Compound; Symmetry; System; Functional; Remark; Result
Pb5CdS3Te3; P3m1; -; WC; doubtful: the gap is so narrow that the bands may be inverted; hole mass (harmonic mean over directions) 0.226 m_e
GeSc2S4; I-4m2; -; DFT (PBEsol); -; volume 20 Å³ per atom
La4Rh2Cu3Au; Cm; +2% biaxial strain in the (001) plane; PET-MAD-S 1.6 (machine-learned potential); -; "energy relative to the unstrained cell 3.386 meV/atom; mean in-plane stress, positive in tension 1.080 GPa"
YPd2Sn2; P4/nmm; -; hybrid DFT (HSE06); -; volume 22 Å³ per atom
GdAgOTe; P4/nmm; -; hybrid DFT (HSE06); -; magnetic moment 1.8 μB per atom
SnMn4Se2Te3; I-4m2; -; DFT (PBEsol); -; magnetic moment 1.9 μB per atom
Pd3ZnO6; Cmmm; -; CAM-B3LYP; doubtful; "calculated smallest direct gap 4.034 eV; median energy of the optical transitions 7.054 eV"
IrRu5; Cmmm; -; SevenNet-0 (machine-learned potential); -; formation energy 0.0 eV per atom